YIrO<sub>4</sub> (space group No. 14) was studied in r²SCAN+rVV10, where its volume equals 12.0 Å³/atom.
Ca<sub>5</sub>Al<sub>2</sub> (space group No. 72) was studied in r2SCAN, where its shear modulus equals 19 GPa and its Young's modulus equals 47 GPa.